An iron-on-indium substitution (Fe_In) in ε-In2S3 (1 in 16) was studied in r2SCAN+rVV10 (remark: doubtful: it includes the strain energy of another functional's geometry), where its substitution energy equals 1.23 eV. A nickel-on-platinum substitution (Ni_Pt) in PtN2O2 [No. 166] (1 in 7) was studied in rVV10, where its substitution energy equals -0.46 eV. Within r2SCAN+rVV10, an aluminum-on-tungsten substitution (Al_W) in alpha-WO3 [No. 130] (1 in 8) (remark: doubtful: it includes the strain energy of another functional's geometry) is found to have a substitution energy of 4.83 eV. Within r²SCAN, a cesium-on-barium substitution (Cs_Ba) (12-fold site) in InSrBa2 [No. 99] (1 in 16) is found to have a substitution energy of 0.44 eV. Within r2SCAN+D3(BJ), an antimony-on-tellurium substitution (Sb_Te) (next to 1 Ti and 2 Zr) in TiZr2HfTe8 [No. 10] (1 in 16) is found to have a substitution energy of 1.35 eV. A silver-on-mercury substitution (Ag_Hg) in Zn2HgMg3Te6 [No. 156] (1 in 4) was studied in GGA-PBEsol, where its substitution energy equals 0.55 eV. Within GGA-PBEsol, an arsenic-on-tin substitution (As_Sn) (site 2 of 4) in Sn4GaAu5 [No. 1] (1 in 12) is found to have a substitution energy of 0.75 eV. Within GGA-PBEsol, a tungsten-on-niobium substitution (W_Nb) in Al4RuNbTi2 [No. 47] (1 in 4) is found to have a substitution energy of 0.67 eV. A zinc-on-indium substitution (Zn_In) (site 2 of 2) in InGd3O6 [No. 148] (1 in 4) was studied in r²SCAN, where its substitution energy equals 3.04 eV. Within SevenNet-0 (machine-learned potential), a cadmium-on-silver substitution (Cd_Ag) (site 1 of 3) in CuAg2 [No. 164] (1 in 24) is found to have a substitution energy of -0.17 eV. A lithium-on-palladium substitution (Li_Pd) (next to 7 Mg, 6 Pd and 1 Sn) in SnPd6Mg5 [No. 10] (1 in 12) was studied in r2SCAN+D3(BJ)+SOC (remark: doubtful: it includes the strain energy of another functional's geometry), where its substitution energy equals 0.88 eV. A lead-on-bismuth substitution (Pb_Bi) in PdBi2 [No. 205] (1 in 16) was studied in HSE, where its substitution energy equals 0.17 eV.